{"compound": "Zn3SSe2", "space_group": "I-4m2, #119", "system": "arsenic-for-selenium substitution (As_Se), site fraction 1/10", "method": "GGA-PBEsol", "remark": "doubtful: the moment doesn't fit the electron count, so bands are partly filled on this k-mesh", "net spin moment of the cell [μB]": 0.750, "largest spin moment on one atom [μB]": 0.134}
{"compound": "La2Pt4Ga3Si", "space_group": "C222, #21", "system": "neutral platinum-site vacancy (V_Pt) (site 3 of 3), 30-atom supercell", "method": "SCAN+rVV10", "density of states within about 0.4 eV of the Fermi level [states/eV per atom]": 0.502}
{"compound": "paramontroseite VO2", "system": "(100)-oriented surface, 13.9-Å-thick slab", "method": "SevenNet-0 (machine-learned potential)", "surface energy [J/m2]": 0.56}
{"compound": "ScPt2Zn", "space_group": "P63/mmc, #194", "system": "neutral scandium on the platinum site (Sc_Pt), 32-atom supercell", "method": "HSE", "density of states within about 0.4 eV of the Fermi level [states/eV per atom]": 0.368}
{"compound": "Cu2ZrS3", "system": "freestanding sheet", "method": "r2SCAN+D3(BJ)", "calculated widest gap near the Fermi level [eV]": 0.825, "calculated gap between filled and empty levels [eV]": 0.825}
{"compound": "Ba2CoN2", "system": "(001)-oriented slab, ~13 Å thick, indexed on the ordered crystal's axes", "method": "DFT-LDA", "density of states within about 0.2 eV of the Fermi level [states/eV per atom]": 0.587, "spin polarisation near the Fermi level [%]": 79.26, "largest spin moment on one atom [μB]": 0.748}
{"compound": "PdSe", "space_group": "P63/mmc, #194", "method": "r²SCAN", "lattice constant a [Å]": 3.835, "lattice constant c [Å]": 5.782, "density [g/cm³]": 8.360, "mean distance to the nearest neighbour [Å]": 2.644, "mean distance from Pd to its 8 nearest neighbours [Å]": 2.706, "measured": "PdSe (P42/m): density = 7.8 g/cm³"}
{"compound": "Ag2V3S6Se", "space_group": "P31m, #157", "system": "neutral silver on the vanadium site (Ag_V), 36-atom supercell", "method": "r²SCAN", "density of states within about 0.4 eV of the Fermi level [states/eV per atom]": 0.298}